Calculated properties

Within SCAN+rVV10, a H_i[0] center in Mg2CdZn2O5 [#166] (40-atom cell, from the pure elements) (remark: doubtful: it includes the strain energy of another functional's geometry) is found to have a formation energy of 2.21 eV. Within r2SCAN+D3(BJ), a Cl_Te center (3-fold site) in a sheet of As2Te3 (16.7% Cl) (remark: doubtful: the moment doesn't fit the electron count, so bands are partly filled on this k-mesh) is found to have a M_tot per cell of 0.668 μ_B and a largest single-site spin moment (m_max) of 0.186 μ_B. A V_Ga[0] center (site 1 of 2) in InGa3As2Sb2 [#25] (32-atom cell, from the pure elements) was studied in PET-OMat-S (machine-learned potential), where its formation energy equals 2.07 eV. CaAlSi [#109] was studied in r2SCAN+D3(BJ) (remark: doubtful: it includes the strain energy of another functional's geometry), where its E_f equals -0.45 eV per atom.